Crystal, Space group, Method, Shear modulus (Hill average) [GPa], Young's modulus (Hill average) [GPa], Elastic constant C11 [GPa], Elastic constant C12 [GPa], Elastic constant C13 [GPa], Elastic constant C33 [GPa]
Cd3 Hg1 Se6 Zn2, P3m1, Stillinger-Weber (force field), 27.17, 70.42, 103.6, 41.55, 34.28, 91.83